crystal, case, method, remark, result
am-InGaZnO4, "O atom (bonded to 1 In and 2 Ga; 3.49 Å from the defect) at an O vacancy holding one H (charge -1; as H on metal; the missing O was bonded to 1 In and 2 Zn; nearest metals Zn at 1.9 Å, In at 2.2 Å, Zn at 2.4 Å, Ga at 3.0 Å and Zn at 3.5 Å)", LAK on r2SCAN geometries, "such values missed their lab check; a learned potential made the glass; metals trap two of the electrons, and in HSE06 such forms are almost never as stable as charge +1", quadrupole coupling C_Q of ¹⁷O 3.39 MHz
amorphous In-Ga-Zn oxide (In:Ga:Zn = 1:1:4), "O atom (bonded to 1 In, 1 Ga and 2 Zn; 3.67 Å from the defect) at an O vacancy (charge +2; the missing O was bonded to 1 Ga and 3 Zn; nearest metals Zn at 2.2 Å, Zn at 2.4 Å, Ga at 2.4 Å, Zn at 2.6 Å and Ga at 3.1 Å)", r2SCAN, such values missed their lab check; a learned potential made the glass, quadrupole coupling C_Q of ¹⁷O -4.15 MHz; field-gradient asymmetry η 0.52
amorphous indium gallium oxide with an atomic In:Ga ratio of 1:1, "O atom (neighbours Ga at 1.81 Å (which has 4 O), In at 2.11 Å (5 O), In at 2.16 Å (5 O); 2.61 Å from the defect) at an O vacancy holding one H (charge +1; as H on metal; the missing O was bonded to 1 In and 3 Ga; nearest metals Ga at 1.8 Å, In at 2.0 Å, Ga at 2.5 Å, Ga at 2.7 Å and Ga at 3.0 Å)", LAK on r2SCAN geometries, such values missed their lab check; a learned potential made the glass, quadrupole coupling C_Q of ¹⁷O 5.42 MHz; field-gradient asymmetry η 0.70
amorphous In-Zn oxide (In:Zn = 1:3), "O atom (bonded to 2 In and 2 Zn at 1.95 to 2.20 Å), defect-free, quenched sample 1", LAK on r2SCAN geometries, such values missed their lab check; a learned potential made the glass, quadrupole coupling C_Q of ¹⁷O 2.78 MHz
amorphous InGaZnO_x (In/Ga/Zn molar ratio 1/4/1), "O atom (bonded to 2 In and 2 Ga; 3.42 Å from the defect) at an O vacancy (charge +2; the missing O was bonded to 1 In and 2 Ga; nearest metals In at 2.2 Å, Ga at 2.7 Å, Ga at 2.8 Å, In at 3.3 Å and Ga at 3.5 Å)", LAK on r2SCAN geometries, such values missed their lab check; a learned potential made the glass, quadrupole coupling C_Q of ¹⁷O 1.49 MHz
amorphous In-Ga-Zn oxide (In:Ga:Zn = 4:1:1), "O atom (bonded to 2 Ga and 1 Zn at 1.88 to 1.92 Å), defect-free, quenched sample 3", HSE06 on r2SCAN geometries, such values missed their lab check; a learned potential made the glass, quadrupole coupling C_Q of ¹⁷O 3.64 MHz
amorphous gallium zinc oxide with an atomic Ga:Zn ratio of 1:5, "O atom (bonded to 1 Ga and 3 Zn; 2.98 Å from the defect) at an O vacancy holding one H (charge -1; as H on metal; the missing O was bonded to 4 Zn; nearest metals Zn at 1.4 Å, Zn at 1.6 Å, Zn at 1.8 Å, Zn at 2.2 Å and Zn at 3.6 Å)", HSE06 on r2SCAN geometries, "such values missed their lab check; a learned potential made the glass; metals trap two of the electrons, and in HSE06 such forms are almost never as stable as charge +1", quadrupole coupling C_Q of ¹⁷O -3.49 MHz
amorphous InGaZnO_x (In/Ga/Zn molar ratio 2/1/1), "O atom (bonded to 2 In, 1 Ga and 1 Zn; 3.35 Å from the defect) at an O vacancy holding one H (charge +1; as H on metal; the missing O was bonded to 1 In, 1 Ga and 1 Zn; nearest metals Zn at 1.7 Å, In at 2.1 Å, Ga at 2.5 Å, Ga at 3.0 Å and Zn at 3.6 Å)", r2SCAN, such values missed their lab check; a learned potential made the glass; includes a lasting rearrangement of the glass, quadrupole coupling C_Q of ¹⁷O -2.64 MHz; field-gradient asymmetry η 0.39
amorphous Ga-Zn oxide (Ga:Zn = 5:1), "O atom (bonded to 2 Ga and 1 Zn; 2.80 Å from the defect) at interstitial H (charge +1; as a hydroxyl; nearest metals Ga at 2.5 Å, Ga at 2.5 Å, Zn at 2.6 Å, Zn at 2.9 Å and Ga at 3.1 Å)", r2SCAN, such values missed their lab check; a learned potential made the glass, quadrupole coupling C_Q of ¹⁷O 5.35 MHz; field-gradient asymmetry η 0.82
amorphous In-Ga-Zn oxide (In:Ga:Zn = 5:1:3), "O atom (bonded to 2 In and 2 Zn; 2.84 Å from the defect) at an O vacancy (charge +2; the missing O was bonded to 1 Ga and 2 Zn; nearest metals Zn at 2.4 Å, Ga at 2.5 Å, Zn at 2.7 Å, Zn at 3.0 Å and Zn at 3.4 Å)", LAK on r2SCAN geometries, such values missed their lab check; a learned potential made the glass; includes a lasting rearrangement of the glass, quadrupole coupling C_Q of ¹⁷O -1.55 MHz
amorphous indium gallium oxide with an atomic In:Ga ratio of 1:2, "O atom (bonded to 1 In and 2 Ga at 1.85 to 2.07 Å) (the higher in coupling of 2 such), defect-free, melt-quenched sample 1", r2SCAN, such values missed their lab check; a learned potential made the glass, quadrupole coupling C_Q of ¹⁷O 6.53 MHz; field-gradient asymmetry η 0.28
amorphous gallium zinc oxide with an atomic Ga:Zn ratio of 1:2, "O atom (bonded to 2 Ga and 1 Zn; 2.01 Å from the defect) at interstitial H (charge +1; as a hydroxyl; nearest metals Zn at 2.3 Å, Ga at 2.4 Å, Ga at 2.8 Å, Zn at 3.0 Å and Zn at 3.1 Å)", LAK on r2SCAN geometries, such values missed their lab check; a learned potential made the glass; includes a lasting rearrangement of the glass, quadrupole coupling C_Q of ¹⁷O 3.53 MHz
amorphous InGaZnO_x (In/Ga/Zn molar ratio 2/1/2), "O atom (bonded to 2 In and 2 Zn at 1.96 to 2.16 Å), defect-free, melt-quenched sample 3", r2SCAN with semicore states, "such values missed their lab check; a learned potential made the glass; the sign means little, as η is near 1", quadrupole coupling C_Q of ¹⁷O -2.74 MHz
am-Ga2O3, "O atom (bonded to 3 Ga; 2.41 Å from the defect) at an O vacancy holding two H (charge +2; as one H on metal and a hydroxyl; the missing O was bonded to 3 Ga; nearest metals Ga at 1.8 Å, Ga at 1.8 Å, Ga at 2.6 Å, Ga at 3.1 Å and Ga at 3.5 Å)", HSE06 on r2SCAN geometries, such values missed their lab check; a learned potential made the glass, quadrupole coupling C_Q of ¹⁷O 5.78 MHz
amorphous indium zinc oxide with an atomic In:Zn ratio of 1:1, "O atom (bonded to 1 In and 3 Zn at 1.98 to 2.16 Å), defect-free, melt-quenched sample 3", r2SCAN, "such values missed their lab check; a learned potential made the glass; the sign means little, as η is near 1", quadrupole coupling C_Q of ¹⁷O -2.14 MHz; field-gradient asymmetry η 0.90
amorphous InGaZnO_x (In/Ga/Zn molar ratio 3/1/2), "O atom (bonded to 3 In and 1 Zn; 3.05 Å from the defect) at an O vacancy (charge 0; the missing O was bonded to 3 In; nearest metals In at 1.3 Å, In at 1.9 Å, In at 2.6 Å, In at 3.6 Å and Zn at 3.8 Å)", HSE06 on r2SCAN geometries, such values missed their lab check; a learned potential made the glass, quadrupole coupling C_Q of ¹⁷O -1.65 MHz